First-principles data

Crystal	Symmetry	System	Method	Result
doped Si layer (d = 40 nm, N_P = 4.6×10²⁰ cm⁻³) on a substrate with N_In = 1×10¹⁸ cm⁻³ after t = 0.0011 s at T = 1125 °C	-	-	r2SCAN solubility by mass action in a pair-diffusion simulation	active surface dopant concentration Ns 23.0 10¹⁹ cm⁻³
I2 Sc2 Si1	R-3m, No. 166	-	HSE06 hybrid DFT	calculated band gap 0.28 eV
Bi1 K3 Se3	P2_13, No. 198	-	r2SCAN+rVV10	ρ 4.12 g cm⁻³; energy relative to the most stable decomposition products -43 meV per atom; atomisation energy per atom 3.04 eV/atom
Ca1 P4 Ru6	P-6m2, No. 187	(10-11) facet	RPBE	DFT-RPBE N2 dissociation barrier relative to the adsorbed molecule 1.15 eV; RPBE energy barrier for dissociative chemisorption of N2(g) 0.49 eV; final-state energy EFS for N2 dissociation (adjacent fragments, RPBE) -0.58 eV; RPBE energy of the N2 dissociation transition state relative to the gas-phase molecule and clean surface 0.49 eV; DFT-RPBE adsorption energy Ead of molecularly adsorbed N2 -0.66 eV
Ba2 Pd1 Tl1	Fm-3m, No. 225	-	r2SCAN meta-GGA	formation enthalpy -0.37 eV/atom
Al1 In1 O3	C2/m, No. 12	-	r2SCAN meta-GGA	ρ 5.35 g cm⁻³; energy relative to the most stable decomposition products 36 meV per atom; atomisation energy per atom 5.45 eV/atom
Al8Ga28N36 doped with magnesium	-	-	VASP (PBE+U)	defect level above the VBM 0.3681 eV; hole capture barrier 0.00141 eV; log10(cp) -4.72 cm³/s; T_peak (DLTS) 150 K
Li1 Pb1 Pd2	Fm-3m, No. 225	(111) facet	DFT (PBE)	surface energy σ 0.73 J/m2